Computed values

When an atomically thin sheet of PtMoSe3Te is calculated with GGA-PBEsol, the computed smallest direct gap is 0.286 eV. When InGaS2 (P-6m2) (lattice parameters set to InGaSe2 values) is calculated with PBE+D3(BJ), the computed smallest direct gap is 0.539 eV. We ran HSEsol on an atomically thin sheet of HfZrS2Se2 and found that its computed smallest direct gap is 1.329 eV. When Mg3As2 (magnesium arsenide) (Pn-3m) is calculated with HSE06@PBE, the computed smallest direct gap is 1.524 eV. In experiments on Mg3As2 (cubic, Ia-3), the band gap is 2.6 eV.